ordered Sc₃Te₀.₅Se₀.₅ [Amm2]
functional: HISS+SOC
calculated Eg: 0.00 eV

Zn₅Cu₄Mn [P4/mmm]
functional: MS-PBEl
magnetic moment: 0.30 μB/atom

In₂Au₅Co [Pmm2]
functional: r2SCAN
volume: 17.7 Å³ per atom

AlSc₃Te₆ [R3̄]
functional: MACE-MPA-0 (machine-learned potential)
volume: 29.7 Å³ per atom

In₂Sc₂N₃F₃ [C2]
functional: evGW0@r2SCAN
energy at which optical absorption first reaches 10 per micrometre: 3.777 eV
optical reflectivity at a wavelength of 589 nm: 14.83 %
589 nm refractive index: 2.253
k at 589 nm: 0.000
193 nm refractive index: 2.067
k at 193 nm: 1.382

magnesium orthogermanate (Mg₂GeO₄) [Cmc2₁], on the lattice of Mg2SiO4
functional: revTPSS
remark: doubtful
hole conductivity effective mass (directional harmonic mean): 1.280 mₑ

MnYSb₂ [P4/nmm]
functional: PBEsol
magnetic moment: 0.00 μB/atom

FeLiI₄ [P2/m], spins alternating (100) planes
functional: MS1
remark: doubtful: a label or description may not fit the structure that was computed
largest single-site spin moment (m_max): 3.783 μ_B